Computed values

## BiSn5Se7 [Cmcm]
r2SCAN+rVV10 results
Se 4p electron count per atom (filled states): 4.5
band center ε_4p − EF of occupied Se states: -3.11 eV

## Zr6CoSe2 [P-62m]
DFT-r2SCAN results
E_form: -0.77 eV per atom

## AlPt₂SbZr₂ [I4̄2d, no. 122]
DFT-r2SCAN results
electron band mass: 1.00 mₑ

## MnP₂Pd₇ [I4/mmm, no. 139]
DFT-r2SCAN results
bare intraband plasma frequency ħω_p: 4.57 eV
localised surface plasmon Q factor (−ε1/ε2) for 633 nm light: 0.10
solar absorptance αs (opaque): 42 %
VLT (10 nm film): 25 %
hyperbolic bandwidth: 0.00 eV
average interband contribution to Im(ε) in the 800–2500 nm range: 29

## Cu₃Se₃Y [R3̄, no. 148]
DFT-r2SCAN results
energy separation between the two highest valence bands: 0.00 eV

## Ba2SrAu2 [P4/mbm]
DFT-r2SCAN results
shear modulus G: 11.1 GPa
Young modulus: 29.4 GPa
Poisson's ratio: 0.32
density ρ: 6.98 g/cm3
hydrostatic bulk modulus: 27.1 GPa
elastic anisotropy index Aᵁ: 0.31

## B4PoO8 [C2/c]
r2SCAN shifted to the HSE06 gap with spin–orbit coupling results
E_onset (direct absorption, α = 1/μm): 4.60 eV
computed optical absorption onset relative to Eg: 0.16 eV
E_onset (direct absorption, α = 10/μm): 4.86 eV
α at 589 nm (direct transitions only): 0.00 per μm
limiting efficiency of a 0.5-micrometre-thick solar cell based on the direct absorption spectrum: 0.0 %

## Ba₂NpO₆Pa [Fm3̄m, no. 225]
DFT-r2SCAN results
Np–O nearest-neighbor distance: 2.23 Å
Pa–O nearest-neighbor distance: 2.23 Å
Ba–O nearest-neighbor distance: 3.15 Å